Simulation summary

GeO8Zr3 in Pmmm, #47 / r²SCAN / calculated density 5.429 g/cc / mean nearest-neighbour (NN) spacing 2.023 Å / a-axis length 3.174 Å / b 6.715 Å / cell length c 6.807 Å / avg. NN distance at the Zr site (6 neighbors) 2.088 Å
NbO6Sr2Zr in P4/mmm, #123, input structure in space group P4mm / r²SCAN / calculated density 5.503 g/cc / mean nearest-neighbour (NN) spacing 2.202 Å / a-axis length 4.093 Å / cell length c 8.201 Å / minimum pair distance r_min around Nb sites 2.007 Å
Si2Ta in I4/mmm, #139 / GGA-PBE / calculated density 8.864 g/cc / mean nearest-neighbour (NN) spacing 2.691 Å / a-axis length 3.288 Å / cell length c 8.216 Å / avg. NN distance at the Ta site (10 neighbors) 2.709 Å; vs experiment: Si2Ta (C40, P6222): density 9.1 g/cm³
Co3Cu3MnNb in P-4m2, #115 / GGA-PBEsol / calculated density 9.112 g/cc / mean nearest-neighbour (NN) spacing 2.525 Å / a-axis length 3.596 Å / cell length c 7.260 Å / avg. NN distance at the Mn site (12 neighbors) 2.534 Å
NZr in P63/mmc, #194 / GGA-PBE / calculated density 7.199 g/cc / mean nearest-neighbour (NN) spacing 2.300 Å / a-axis length 3.194 Å / cell length c 5.496 Å / avg. NN distance at the Zr site (6 neighbors) 2.300 Å; vs experiment: NZr (NaCl type, Fm-3m): density 7.349 g/cm³ (X-ray density)
BiCa2O6Ta in Pmm2, #25 / GGA-PBE / calculated density 5.491 g/cc / mean nearest-neighbour (NN) spacing 2.063 Å / a-axis length 3.922 Å / b 7.905 Å / cell length c 5.522 Å / avg. NN distance at the Ca site (8 neighbors) 2.746 Å
GeO2SnSr6 in Pmma, #51, Pmma chemical order, 33% hetero-pairs / GGA-PBEsol / calculated density 4.818 g/cc / mean nearest-neighbour (NN) spacing 2.690 Å / a-axis length 7.137 Å / b 10.11 Å / cell length c 7.158 Å
rutile F2Mg in P42/mnm, #136 / GGA-PBEsol / calculated density 3.165 g/cc / mean nearest-neighbour (NN) spacing 1.984 Å / a-axis length 4.626 Å / cell length c 3.055 Å / avg. NN distance at the Mg site (6 neighbors) 1.993 Å; vs experiment: density 3.18 g/cm³ (Irtran 1), a = 4.621, c = 3.052 Å (rutile)
CuNi4PdSn2 in R-3m, #166 / GGA-PBEsol / calculated density 10.10 g/cc / mean nearest-neighbour (NN) spacing 2.520 Å / a-axis length 4.207 Å / cell length c 20.67 Å / avg. NN distance at the Pd site (14 neighbors) 2.768 Å
GaInNSb in Pm, #6 / GGA-PBEsol / calculated density 6.094 g/cc / mean nearest-neighbour (NN) spacing 2.160 Å / a-axis length 6.122 Å / b 3.286 Å / cell length c 8.756 Å / angle between the a and c axes of the conventional cell 97.77 deg
Al2PAs in P-4m2 / GGA-PBE / calculated density 2.996 g/cc / mean nearest-neighbour (NN) spacing 2.418 Å / a-axis length 3.971 Å / cell length c 5.618 Å / avg. NN distance at the Al site (4 neighbors) 2.433 Å
B6C6LaSc in R3m, #160 / GGA-PBEsol / calculated density 4.027 g/cc / mean nearest-neighbour (NN) spacing 1.650 Å / a-axis length 6.004 Å / cell length c 12.71 Å / avg. NN distance at the Sc site (6 neighbors) 2.492 Å
N2WZr in R-3m, #166 / GGA-PBE / calculated density 11.37 g/cc / mean nearest-neighbour (NN) spacing 2.215 Å / a-axis length 3.184 Å / cell length c 15.13 Å / avg. NN distance at the W site (6 neighbors) 2.201 Å
Mg3NAs in Pnma / GGA-PBEsol / calculated density 3.611 g/cc / mean nearest-neighbour (NN) spacing 2.247 Å / a-axis length 5.939 Å / b 8.417 Å / cell length c 5.955 Å / avg. NN distance at the Mg site (2 neighbors) 2.108 Å
S2Se2VZr in P-3m1, #164 / PBE+D3(BJ) / calculated density 5.040 g/cc / mean nearest-neighbour (NN) spacing 2.529 Å / a-axis length 3.491 Å / cell length c 11.37 Å / avg. NN distance at the Zr site (6 neighbors) 2.648 Å
AlAsN2 in P3m1, #156 / GGA-PBE / calculated density 3.694 g/cc / mean nearest-neighbour (NN) spacing 1.924 Å / a-axis length 3.108 Å / avg. NN distance at the As site (4 neighbors) 2.304 Å
K2O in Fm-3m, #225 / LDA / calculated density 2.648 g/cc / mean nearest-neighbour (NN) spacing 2.677 Å / a-axis length 6.182 Å / avg. NN distance at the O site (8 neighbors) 2.677 Å; vs experiment: density 2.32 g/cm³ (cubic, 298 K), a = 6.449 Å (antifluorite)
InLi2O4Y in I-4m2, #119 / GGA-PBEsol / calculated density 5.056 g/cc / mean nearest-neighbour (NN) spacing 2.195 Å / a-axis length 4.398 Å / cell length c 9.560 Å / avg. NN distance at the Y site (6 neighbors) 2.238 Å
Hg3PbSe2Te2 in Pm, #6 / GGA-PBE / calculated density 7.074 g/cc / mean nearest-neighbour (NN) spacing 2.780 Å / a-axis length 7.804 Å / b 4.641 Å / cell length c 15.95 Å / angle between the a and c axes of the conventional cell 96.69 deg
MoTiV4 in F-43m, #216, under uniaxial strain of -1.6% in the [001] direction / GGA-PBEsol / calculated density 6.867 g/cc / mean nearest-neighbour (NN) spacing 2.582 Å / shortest center-to-vertex distance in the V coordination polyhedron 2.448 Å / distance from V to its farthest first-shell neighbor 2.488 Å / average transverse strain 0.681 %
Ge3Na in Pm-3m, #221 / GGA-PBEsol / calculated density 5.292 g/cc / mean nearest-neighbour (NN) spacing 2.990 Å / a-axis length 4.228 Å / avg. NN distance at the Ge site (12 neighbors) 2.990 Å
Si5Sn in I-4m2, #119 / GGA-PBEsol / calculated density 3.240 g/cc / mean nearest-neighbour (NN) spacing 2.404 Å / a-axis length 3.964 Å / cell length c 16.91 Å / avg. NN distance at the Sn site (4 neighbors) 2.544 Å
GeSnTe2 in Pmn21, #31 / rev-vdW-DF2 / calculated density 6.184 g/cc / mean nearest-neighbour (NN) spacing 2.887 Å / a-axis length 4.316 Å / b 11.95 Å / cell length c 4.649 Å / avg. NN distance at the Te site (3 neighbors) 2.914 Å
C15 Mo2Zr, under uniaxial strain of -1.6% in the [110] direction / r²SCAN / calculated density 8.618 g/cc / mean nearest-neighbour (NN) spacing 2.816 Å / shortest center-to-vertex distance in the Zr coordination polyhedron 3.117 Å / distance from Zr to its farthest first-shell neighbor 3.305 Å / average transverse strain 0.573 %; vs experiment: unstrained Mo2Zr (C15 Laves, Fd-3m): density 8605 kg/m³ (polycrystal, X-ray density)